Calculated properties

Q: What does DFT-PBEsol give for Lu2CuAl in P4/mmm, No. 123?
A: The bulk modulus B is 78 GPa.